First-principles data

According to PBEsol, CoNi<sub>2</sub>Ag (R-3m) has an elastic constant C<sub>12</sub> of 142.7 GPa, an elastic constant C<sub>13</sub> of 108.7 GPa, an elastic constant C<sub>33</sub> of 316.2 GPa, an elastic constant C<sub>44</sub> of 57.07 GPa, a highest spin magnetic moment among all atomic sites of 1.795 μB and a Poisson's ratio ν<sub>H</sub> in the Hill approximation of 0.328.

According to PBEsol, Mn2FeGe (F-43m) (remark: doubtful) has an elastic constant C<sub>12</sub> of 173.9 GPa, an elastic constant C<sub>44</sub> of 166.0 GPa, a highest spin magnetic moment among all atomic sites of 2.423 μB, a Poisson's ratio ν<sub>H</sub> in the Hill approximation of 0.271, a polycrystalline longitudinal sound velocity of 6.614 km s⁻¹ and an aggregate shear-wave velocity V<sub>S</sub> of 3.709 km s⁻¹.

At the PBEsol level, TaPd<sub>2</sub>Ni (P4/mmm) shows an elastic constant C<sub>12</sub> of 218.7 GPa, an elastic constant C<sub>13</sub> of 183.6 GPa, an elastic constant C<sub>33</sub> of 329.9 GPa, an elastic constant C<sub>44</sub> of 13.11 GPa, a highest spin magnetic moment among all atomic sites of 0.104 μB and a Poisson's ratio ν<sub>H</sub> in the Hill approximation of 0.425.